We ran ωB97M-V//ωB97X-D3(BJ) on the gas-phase dissociation EtSH⁻ (in loosely held pieces) → CH3CH2S⁻ + H (parent molecule: ethanethiol) (remark: not checked against measurements; the ion is at best metastable) and found that its energy of dissociation at 0 K is 1.11 eV.

When a Zn atom (bonded to 4 O; 3.72 Å from the defect) at an O vacancy (charge 0; the missing O was bonded to 1 In, 1 Ga and 1 Zn; nearest metals Ga at 1.7 Å, Zn at 1.8 Å, In at 2.4 Å, Zn at 3.2 Å and In at 3.4 Å) in InGaZnO$_{4}$ with an amorphous structure is calculated with HSE06 on r2SCAN geometries (remark: such values missed their lab check; a learned potential made the glass), the nuclear quadrupole coupling constant C_Q of ⁶⁷Zn is 18.0 MHz.

When gaseous GaMe(tBu) (name: (tert-butyl)(methyl)gallium) is calculated with ωB97M-V without VV10//ωB97X-D3(BJ) (remark: not checked against measurements), the α$_{iso}$ (static, electronic) is 15.8 Å³.

We ran ωB97M-V//ωB97X-D3(BJ) on the gas-phase dissociative ionization e⁻ + BH(NMe2)2 → BH(NMe2) + NMe2⁺ + 2 e⁻ (remark: not checked against measurements; a ground state's spin is unsure; the ion is taken intact, though it has a lower isomer) and found that its thermochemical reaction threshold ΔE(0 K) is 13.68 eV.

We ran HSE06-D3(BJ)//r2SCAN+rVV10 on the reaction Sc* + 3 F* + Hacac(g) → Sc vacancy + ScF2(acac)(g) + HF(g) at a top Sc atom (originally bonded to 5 F) on five-coordinate site of ScF$_{3}$(100) (1.62 nm² surface cell) (remark: r2SCAN+rVV10 missed its lab check on which materials etch; the vacancy's form may be peculiar to r2SCAN+rVV10) and found that its energy change of the overall reaction per etched atom is 4.90 eV.

We ran RPBE ΔSCF on r2SCAN+rVV10 geometries on a surface Si atom (bonded to 2 Si and 3 Ti, and to 2 Si of the adsorbate; 0.1 Å below the adsorbate-free surface's top heavy atom) beside reacted Si2Cl6 (split into Cl2Si2 (on Si and Ti), 3 × Cl (on Ti) and Cl (on Si and Ti)) on bare C54-TiSi2(001) (coverage 0.64 per nm²) (remark: its lab check passed, but had no case like this; the thin slab distorts; the surface is metastable, as it has a lower form; other products may be lower) and found that its Si 2p3/2 XPS peak position on a Fermi-referenced binding-energy scale calibrated with one measured line is 99.44 eV and its silicon 2p3/2 core-electron binding energy shift (ΔCEBE) from the same level in the substrate is 0.36 eV.

When an O atom (bonded to N, and to Ti of the surface) of intact adsorbed NO on TiN(111), with a full layer of O in the places of the next N, and H on one O in three (coverage 1.08 per nm²) is calculated with r2SCAN on r2SCAN+rVV10 geometries (remark: an idealized termination; a bond of the surface opens), the ground-state partial charge on O from Bader analysis is -0.66 e, the Bader charge of O with the core hole (hole charge included) is -0.46 e and the extra electrons in the adsorbate's Bader volumes with the core hole relative to the ground state (overestimate of charge transfer) is 0.74.

We ran ωB97M-V with measured sublimation enthalpies on the reaction Ir(MeCp)(chd)(g) + 3/16 chd(g) → Ir(s) + cyclo[C(CH2)CHCHCHCH](g) + C6H6(g) + 9/8 CH4(g) (chd: 1,3-cyclohexadiene) (remark: this method missed its lab check) and found that its ΔH(298 K) of reaction is -0.24 eV.